| compound | case | theory | remark | pre-modification mean ICOHP of the Rh-Rh back bonds that survive, at surface Rh that becomes bonded to 2 added H [eV] | final-state average ICOHP of the unbroken back bonds to Rh of surface Rh atoms having 2 added H neighbours [eV] |
|---|---|---|---|---|---|
| H-covered Rh(111) at a coverage of 12.1 H atoms/nm², starting from the clean surface | 0.75 nm² cell | r2SCAN+rVV10 | from a provisional projection; its electronic state is in doubt; r2SCAN+rVV10's magnetism here may be an artefact | -1.27 | -1.15 |